Calculated properties

| formula | symmetry | system | functional | remark | result |
|---|---|---|---|---|---|
| ZnPt2Sc | I4/mmm | -0.75% uniaxial strain along [100] | PBEsol | without LO-TO splitting | highest-frequency Γ mode without LO–TO splitting 273 1/cm |
| IrLiSe2 | R-3m | - | HSE06 | doubtful | m_e* 0.54 m_0 |